DFT results

tetragonal Ga2Te5 (No. 87) by optB88-vdW => hole effective mass (harmonic mean over directions) 0.293 m_0
SnBiSbTe4, sheet, +3% uniaxial strain in its plane, at right angles to a shortest lattice vector by LDA => hole effective mass (harmonic mean over directions) 0.377 m_0
hexagonal LiBaBi (No. 189) by PBE+D3 => hole effective mass (harmonic mean over directions) 0.137 m_0
15R-SiC, +0.5% (0001) biaxial strain by BLYP+D3(BJ) => hole effective mass (harmonic mean over directions) 0.639 m_0; vs lab value: unstrained SiC (phase not stated): hole mass = 1 m_e (mean value)
rutile-type SiO2 by GGA-PBE => hole effective mass (harmonic mean over directions) 1.290 m_0
orthorhombic Ba2TiSnO6 (No. 38), [100] axis strained by +2.4%, remaining dimensions unchanged by GGA-PBEsol (remark: doubtful) => hole effective mass (harmonic mean over directions) 1.130 m_0
monoclinic ZnV2O6 (No. 5), +2.4% equibiaxial strain in (001), other strain components zero by GGA-PBE (remark: doubtful: this method may have relaxed the cell to another structure than the given one) => hole effective mass (harmonic mean over directions) 2.333 m_0, energy relative to the unstrained structure 7.077 meV per atom, direction-averaged in-plane stress σip (positive for tension) 3.431 GPa
cubic CsPbCl3 (Pm-3m), at 2 GPa by PBE+D3(BJ) => hole effective mass (harmonic mean over directions) 0.155 m_0
cubic Na2WO4 by LDA => hole effective mass (harmonic mean over directions) 4.254 m_0
orthorhombic Pb3SnF10 (No. 47) by GGA-PBE => hole effective mass (harmonic mean over directions) 1.691 m_0
PbHgSe2, sheet, +0.75% biaxial strain in its plane by r²SCAN => hole effective mass (harmonic mean over directions) 0.103 m_0, energy relative to the unstrained structure 0.848 meV per atom, average in-plane stress (tensile positive) 0.484 N/m
trigonal Se (No. 152), +1.5% (0001) biaxial strain by PBE+D3(BJ) => hole effective mass (harmonic mean over directions) 0.250 m_0; vs lab value: unstrained Se (trigonal, P3121): hole mass = 1.4 m_e (density-of-states)
rhombohedral BaAl2TiO6 (No. 155) by PBE+U => hole effective mass (harmonic mean over directions) 1.075 m_0
trigonal In2O3 (No. 164) by GGA-PBEsol (remark: doubtful) => hole effective mass (harmonic mean over directions) 1.484 m_0
tetragonal KLaSn2O6 (No. 123), +0.5% (001) biaxial strain by GGA-PBE (remark: doubtful) => hole effective mass (harmonic mean over directions) 1.978 m_0
orthorhombic ordered PbHf0.5Ti0.5O3 (No. 38) by GGA-PBE (remark: doubtful) => hole effective mass (harmonic mean over directions) 0.587 m_0